With r2SCAN, we obtain for a freestanding sheet of Bi₅SbTe₃Se₆ an E_mix (reference: Bi₅SbTe₉ and Bi₅SbSe₉ sheets of the same type) of 22.18 meV/atom.